Within rVV10, orthorhombic FeAs2O [Pmc21] is found to have a mean atomic volume of 19 Å^3/atom.
monoclinic Cd6SeTe3S2 [C2] was studied in DFT-r2SCAN, where its density of states N(E) averaged over approximately EF ± 0.4 eV equals 0.116 states/eV per atom.